Task: estimate the r2SCAN ΔSCF on r2SCAN+rVV10 geometries result for an F atom (bonded to Cl) of intact adsorbed ClF3 on bare MgO(100) (coverage 0.71 per nm²) (remark: not checked against measurements; at best metastable, as a reacted form is lower).
Answer: initial-state part of the F 1s shift (relative to F bonded to Cl in gaseous ClF3, 1.61 Å from its heavy neighbour) -3.95 eV

Q: What does r2SCAN ΔSCF on r2SCAN+rVV10 geometries give for an F atom (in ClFH; bonded to Cl) of reacted ClF3 (split into ClF (on H) and 2 × F (on Ge)) on germanium (100) surface in the 2×1 reconstruction with one hydrogen atom bonded to each dimer atom (coverage 0.78 per nm²) (remark: not checked against measurements; other products may be lower)?
A: The initial-state part of the F 1s BE shift, referenced to F bonded to Cl in gaseous ClF3, mean over 3 such atoms is -3.05 eV.